Relaxed structures from a DFT study of Ru substituting for Al at the Σ11 (113)[1-10] symmetric tilt grain boundary in L12 Al3Sc

They can include metastable forms and reference structures, such as a clean host or a free molecule. Learned potentials proposed many of the starting structures, and made any amorphous part.

A bicrystal and its third vector (Al131RuSc44), relaxed in r2SCAN:
176
Lattice="11.5587 0 -0.0003 -2.8897 9.5839 0.0001 -0.0007 0 27.6676" pbc="T T T"
Al 4.333 4.708 -0.001
Al 10.113 4.706 -0.001
Sc 1.444 4.836 0
Sc 7.224 4.837 -0.001
Al 0.031 9.569 0
Al 2.855 9.568 0
Al 5.813 9.57 -0.001
Al 8.635 9.569 -0.001
Al -0.009 2.575 1.355
Al 2.896 2.577 1.354
Al 5.769 2.577 1.355
Al 8.676 2.574 1.354
Al 1.444 7.406 1.386
Al 7.223 7.408 1.385
Sc -1.446 7.399 1.471
Sc 4.334 7.401 1.469
Sc 4.332 0.415 2.615
Sc 10.113 0.415 2.615
Al 1.444 0.468 2.559
Al 7.223 0.469 2.561
Al 0.01 5.193 2.555
Al 2.877 5.194 2.554
Al 5.789 5.193 2.552
Al 8.657 5.194 2.555
Sc 1.444 3.05 3.836
Al 4.334 3.052 3.811
Sc 7.223 3.052 3.836
Al 10.113 3.051 3.812
Al -0.001 7.847 3.852
Al 2.888 7.847 3.852
Al 5.779 7.848 3.852
Al 8.668 7.849 3.852
Sc -1.446 5.665 5.038
Sc 4.334 5.662 5.04
Al 7.225 5.667 5.049
Al 0.002 0.876 5.072
Al 2.888 0.879 5.071
Al 5.78 0.878 5.071
Al 8.666 0.876 5.07
Al 1.443 5.666 5.051
Al 0.001 3.496 6.312
Al 2.89 3.494 6.308
Al 5.778 3.493 6.307
Al 8.668 3.497 6.311
Al -1.445 8.274 6.317
Sc 1.443 8.282 6.307
Al 4.334 8.276 6.313
Sc 7.225 8.28 6.307
Sc 1.449 1.309 7.544
Al 4.333 1.316 7.538
Sc 7.22 1.312 7.543
Al 10.115 1.314 7.53
Al -0.002 6.093 7.537
Al 2.89 6.091 7.539
Al 5.778 6.087 7.537
Al 8.672 6.091 7.536
Al 1.453 3.921 8.804
Sc 4.334 3.926 8.803
Al 7.216 3.922 8.799
Sc 10.115 3.925 8.81
Al 0.002 8.71 8.777
Al 2.883 8.716 8.772
Al 5.785 8.711 8.77
Al 8.668 8.705 8.775
Al 0 1.728 9.994
Al 2.889 1.749 10.018
Al 8.673 1.735 9.989
Al 5.777 1.756 10.013
Al -1.445 6.526 10.039
Sc 1.452 6.534 10.001
Al 4.334 6.541 10.015
Sc 7.216 6.527 9.999
Sc -1.449 9.151 11.222
Sc 4.338 9.175 11.201
Al 0.036 4.378 11.288
Al 8.637 4.379 11.288
Al 1.455 9.105 11.294
Al 7.213 9.088 11.296
Al 2.957 4.428 11.401
Al 5.708 4.43 11.402
Sc 4.337 2.171 12.415
Sc 10.114 2.17 12.367
Al 1.442 2.157 12.452
Al 7.23 2.155 12.458
Al 2.972 6.94 12.5
Al 5.696 6.939 12.501
Al 0.018 6.991 12.487
Al 8.653 6.987 12.486
Sc 1.446 4.724 13.833
Sc 7.224 4.721 13.833
Al -1.445 4.86 13.833
Ru 4.332 5.058 13.833
Al 2.936 9.545 13.833
Al -2.862 9.577 13.833
Al -0.045 9.568 13.833
Al 5.748 9.552 13.833
Al 1.44 2.157 15.214
Al 7.229 2.154 15.209
Al 2.972 6.94 15.166
Al 5.695 6.939 15.165
Al 0.018 6.99 15.18
Al 8.653 6.988 15.18
Sc 4.336 2.171 15.251
Sc 10.112 2.17 15.3
Al 2.957 4.429 16.264
Al 5.708 4.429 16.264
Al 0.035 4.378 16.379
Al 8.636 4.379 16.378
Al 1.455 9.105 16.372
Al 7.213 9.088 16.37
Sc -1.449 9.151 16.444
Sc 4.338 9.175 16.465
Al 2.888 1.749 17.649
Al -1.445 6.526 17.628
Al -0.001 1.728 17.673
Al 8.672 1.735 17.678
Al 5.777 1.756 17.653
Sc 1.452 6.534 17.666
Al 4.334 6.541 17.651
Sc 7.216 6.527 17.668
Al 1.452 3.921 18.862
Sc 4.333 3.926 18.863
Al 7.215 3.922 18.867
Sc 10.115 3.925 18.856
Al 0.001 8.71 18.889
Al 2.882 8.715 18.895
Al 5.784 8.711 18.896
Al 8.667 8.705 18.891
Sc 1.448 1.309 20.122
Al 4.332 1.316 20.129
Sc 7.219 1.312 20.123
Al 10.114 1.314 20.136
Al -0.003 6.093 20.129
Al 2.89 6.091 20.127
Al 5.778 6.087 20.129
Al 8.671 6.091 20.13
Al -1.446 8.274 21.35
Al 0 3.496 21.355
Al 2.889 3.494 21.358
Al 5.777 3.493 21.359
Al 8.667 3.497 21.356
Sc 1.442 8.282 21.36
Al 4.333 8.276 21.353
Sc 7.225 8.28 21.359
Al 0.001 0.876 22.595
Al 2.887 0.879 22.595
Al 5.779 0.878 22.595
Al 8.665 0.876 22.596
Sc -1.447 5.665 22.629
Al 1.442 5.666 22.615
Sc 4.333 5.662 22.626
Al 7.224 5.667 22.617
Sc 1.443 3.05 23.83
Sc 7.222 3.052 23.83
Al -0.001 7.847 23.815
Al 2.887 7.847 23.814
Al 5.778 7.848 23.814
Al 8.668 7.849 23.814
Al 4.333 3.052 23.855
Al 10.112 3.051 23.854
Sc 4.331 0.415 25.051
Sc 10.112 0.415 25.051
Al 1.443 0.468 25.107
Al 7.222 0.469 25.105
Al 0.009 5.193 25.112
Al 2.876 5.194 25.112
Al 5.788 5.193 25.114
Al 8.656 5.194 25.112
Sc -1.447 7.399 26.195
Sc 4.333 7.401 26.197
Al -0.01 2.575 26.312
Al 2.894 2.577 26.312
Al 5.768 2.577 26.311
Al 8.675 2.574 26.312
Al 1.443 7.406 26.281
Al 7.222 7.408 26.282

A bicrystal and its third vector (Al65RuSc22), relaxed in r2SCAN:
88
Lattice="5.7793 0 0 2.8897 9.5839 0.0001 0 0.0002 27.6281" pbc="T T T"
Al 4.334 4.713 0.001
Sc 7.224 4.845 0.001
Al 5.811 9.581 0.001
Al 8.636 9.581 0.001
Al 2.899 2.584 1.355
Al 5.771 2.583 1.355
Al 7.226 7.417 1.388
Sc 4.336 7.409 1.472
Sc 4.335 0.424 2.619
Al 1.446 0.477 2.563
Al 2.881 5.2 2.553
Al 5.79 5.2 2.553
Sc 1.446 3.059 3.835
Al 4.336 3.057 3.814
Al 2.89 7.857 3.853
Al 5.782 7.857 3.853
Sc 4.336 5.671 5.035
Al 7.225 5.675 5.049
Al 2.886 0.888 5.073
Al 5.785 0.888 5.073
Al 2.888 3.504 6.308
Al 5.783 3.504 6.308
Al 4.336 8.284 6.317
Sc 7.225 8.288 6.303
Sc 1.446 1.319 7.547
Al 4.336 1.321 7.532
Al 2.894 6.096 7.533
Al 5.778 6.096 7.533
Al 1.446 3.926 8.801
Sc 4.336 3.934 8.807
Al 2.884 8.712 8.769
Al 5.788 8.712 8.769
Al 2.895 1.746 10.009
Al 5.777 1.746 10.009
Al 4.336 6.541 10.007
Sc 7.225 6.527 9.991
Sc 4.336 9.155 11.191
Al 7.225 9.079 11.304
Al 2.946 4.42 11.383
Al 5.726 4.42 11.383
Al 1.447 2.135 12.443
Sc 4.337 2.17 12.406
Al 2.955 6.924 12.489
Al 5.715 6.923 12.489
Sc 1.445 4.708 13.815
Ru 4.335 5.002 13.815
Al 2.93 9.523 13.815
Al 5.739 9.523 13.815
Al 2.954 6.924 15.141
Al 5.714 6.924 15.141
Al 1.442 2.135 15.188
Sc 4.332 2.17 15.224
Al 2.943 4.421 16.248
Al 5.723 4.421 16.247
Al 7.223 9.08 16.327
Sc 4.334 9.155 16.44
Al 2.892 1.746 17.621
Al 5.774 1.746 17.621
Al 4.333 6.541 17.624
Sc 7.223 6.527 17.64
Al 1.443 3.926 18.829
Sc 4.333 3.934 18.824
Al 2.881 8.712 18.861
Al 5.785 8.712 18.861
Sc 1.443 1.319 20.083
Al 4.333 1.321 20.098
Al 2.891 6.096 20.098
Al 5.775 6.096 20.098
Al 2.885 3.504 21.323
Al 5.78 3.504 21.323
Al 4.333 8.284 21.313
Sc 7.223 8.288 21.327
Al 2.883 0.888 22.558
Al 5.783 0.888 22.558
Sc 4.333 5.671 22.595
Al 7.222 5.675 22.582
Sc 1.443 3.059 23.796
Al 4.333 3.057 23.817
Al 2.887 7.857 23.777
Al 5.779 7.857 23.778
Sc 4.333 0.424 25.012
Al 1.443 0.477 25.068
Al 2.879 5.2 25.078
Al 5.787 5.2 25.078
Sc 4.332 7.41 26.158
Al 7.222 7.417 26.243
Al 2.898 2.584 26.276
Al 5.769 2.584 26.276
